Compound & Symmetry & Case & Functional & Remark & Isotropic ³⁵Cl hyperfine coupling a [MHz] & Axial ³⁵Cl hyperfine coupling b (A∥ = a + 2b) [MHz] \\
\hline
4H-silicon carbide & #186 & $\mathrm{B_{Si}}$-$\mathrm{Cl_{C}}$ pair, 4H polytype, charge -1, spin 1/2, on the hexagonal site of C and the quasi-cubic site of Si, about C1 symmetry, nucleus: Cl with 2 Si at 2.14 to 2.44 Å and 1 B at 2.31 Å, part of the defect, 2.44 Å from the atom with the most spin & HSE06 & the isotropic part lacks core polarization; in a test radical the isotropic part was over 25% off the all-electron value & 43.1 & 2.93 \\